PBEsol predicts that Ca₃GeO (space group Imma, #74) (+2% uniaxial strain along [100], other dimensions held) has a strain-induced change in total energy of 3.237 meV per atom and a uniaxial stress σ (positive in tension) of 2.485 GPa.
PBEsol predicts that AlIn₄P₄As (space group R3m, #160) (+2% biaxial strain in the (11-20) plane) has a strain-induced change in total energy of 7.997 meV per atom and an avg. in-plane stress (+ = tension) of 2.550 GPa.